Calculated properties

Crystal	System	Functional	Remark	d_min(F_ads–Mo_surf) [Å]	Longest adsorbate–surface F–Mo bond [Å]	Vertical offset Δz from the highest non-H atom of the pre-adsorption surface [Å]
bare Mo(110)	F atom (bonded to 3 Mo of the surface) of reacted HF (split into F (on Mo) and H (on Mo)), coverage 0.89 per nm²	r²SCAN+rVV10	other products may be lower	2.14	2.30	1.5